Simulation summary

According to PBEsol on HSE06 geometries, a missing O atom next to a F dopant on an O site in hafnium(IV) oxide (HfO2) in No. 29 (charge 0, spin 1/2, on the O site with 3 Hf at a mean 2.10 Å and the O site with 4 Hf at a mean 2.18 Å, about C1 symmetry, nucleus: F with 3 Hf at 2.13 to 2.33 Å, part of the defect, 2.33 Å from the atom with the most spin) (remark: the electron may be partly the host's own; in a test radical the isotropic part was over 25% off the all-electron value) has an a_iso(¹⁹F) of 150 MHz and an anisotropic ¹⁹F hyperfine constant b (A∥ = a + 2b) of 19.4 MHz. According to DD-PBE0 on HSE06 geometries, a F dopant on an O site next to a Cl dopant on an O site in monoclinic zirconium(IV) oxide in No. 14 (charge -1, spin 1/2, on the O site with 3 Zr at a mean 2.09 Å and the O site with 3 Zr at a mean 2.09 Å, about C1 symmetry, nucleus: F with 3 Zr at 2.16 to 2.35 Å, part of the defect, 4.63 Å from the atom with the most spin) (remark: this charge is never the stable one) has an a_iso(¹⁹F) of 3.93 MHz, an anisotropic ¹⁹F hyperfine constant b (A∥ = a + 2b) of 1.53 MHz and a site spin magnetisation (Voronoi-cell integration) of 0.001 electrons. According to HSE06, the F interstitial next to a vanadium dopant on a Si site in 4H-carborundum (4H polytype, charge -1, spin 1/2, on the hexagonal site of Si, about Cs symmetry, nucleus: F with 2 Si at 1.87 to 1.88 Å and 1 V at 1.89 Å, part of the defect, 1.89 Å from the atom with the most spin) (remark: a mean over unlike nuclei or directions; in a test radical the isotropic part was over 25% off the all-electron value) has an a_iso(¹⁹F) of -6.44 MHz and an anisotropic ¹⁹F hyperfine constant b (A∥ = a + 2b) of 8.12 MHz. At the r²SCAN on HSE06 geometries level, C on Al's site next to F on O's site in alpha-Al2O3 in R-3c (charge +3, spin 1/2, about C1 symmetry, nucleus: F with 2 Al at 1.86 to 1.87 Å, part of the defect, 2.78 Å from the atom with the most spin) (remark: in a test radical the isotropic part was over 25% off the all-electron value) shows an a_iso(¹⁹F) of -7.34 MHz and an anisotropic ¹⁹F hyperfine constant b (A∥ = a + 2b) of 2.16 MHz.